Calculated properties

Ir2MoMg [P4/mmm], Pt_Ir defect, on 1 of 16 sublattice sites | r²SCAN | cell parameter a 2.857 angstrom | c 7.312 angstrom | average distance from the dopant site to its 12 nearest neighbors 2.783 angstrom | ΔV_atom/V_atom 0.207 %
SnAuMg2 [P4/mmm], Ag_Au defect, on 1 of 8 sublattice sites | r²SCAN | cell parameter a 3.335 angstrom | c 7.393 angstrom | average distance from the dopant site to its 8 nearest neighbors 2.871 angstrom | ΔV_atom/V_atom -0.398 %
Ba5Nb4O15 [P-3m1], In substituting for Nb (3-fold site), 1 in 4 | r²SCAN | cell parameter a 5.807 angstrom | c 12.07 angstrom | average distance from the dopant site to its 3 nearest neighbors 2.122 angstrom | ΔV_atom/V_atom 2.011 %
In2Mg2Ca2Ba [R-3m] | r²SCAN | cell parameter a 5.138 angstrom | c 30.44 angstrom
La2Cu3Ga4Al [P-4m2] | r²SCAN | cell parameter a 4.234 angstrom | c 10.44 angstrom
Ba3IrO6 [C2/m] | r²SCAN (remark: not the ground state) | cell parameter a 10.49 angstrom | unit-cell edge length b 6.073 angstrom | c 6.325 angstrom | density 6.914 g/cc | average nearest-neighbour interatomic distance 2.150 angstrom | cell angle beta (conventional cell) 123.4 deg
Sr3FeN3 [P63/m], Y substituting for Sr, 1 in 12 | r²SCAN | cell parameter a 7.555 angstrom | c 5.256 angstrom | average distance from the dopant site to its 5 nearest neighbors 2.488 angstrom | ΔV_atom/V_atom -1.705 %
Ca8Pt5Au [I-4], Cd substituting for Ca (3-fold site), 1 in 16 | r²SCAN | cell parameter a 8.735 angstrom | c 8.714 angstrom | average distance from the dopant site to its 3 nearest neighbors 2.849 angstrom | ΔV_atom/V_atom -1.568 %
ZrAuGa [Pnma], Zn substituting for Ga, 1 in 8 | r²SCAN (remark: doubtful: the cells may differ in a second way, such as a distortion that only some of them made, so their differences needn't come from the stated change) | cell parameter a 6.544 angstrom | unit-cell edge length b 4.385 angstrom | c 7.624 angstrom | average distance from the dopant site to its 9 nearest neighbors 2.835 angstrom | ΔV_atom/V_atom 1.141 %
ZrAg2Cs2S3Se [P1] | r²SCAN | cell parameter a 6.191 angstrom | unit-cell edge length b 6.206 angstrom | c 7.735 angstrom
InAlAsSb [Pm], Se substituting for Sb (next to 1 Al and 3 In), 1 in 6 | r²SCAN | cell parameter a 7.503 angstrom | unit-cell edge length b 4.331 angstrom | c 10.59 angstrom | average distance from the dopant site to its 4 nearest neighbors 2.699 angstrom | ΔV_atom/V_atom -0.442 %
NiAs-type SnAu, Cd_Au defect, on 1 of 16 sublattice sites | r²SCAN | cell parameter a 4.382 angstrom | c 5.583 angstrom | average distance from the dopant site to its 8 nearest neighbors 2.931 angstrom | ΔV_atom/V_atom 0.896 %